Calculated properties

crystal & symmetry & theory & result \\
\hline
Ca2 Ge1 Mn1 O6 & P2$_{1}$/c & r2SCAN+U & other spins edge below the valence band top 0.03 eV; other spins edge above the conduction band bottom 1.19 eV \\
F3 Li3 Ni1 O1 & P4/mmm & r2SCAN+U & net moment 0.00 μB/atom \\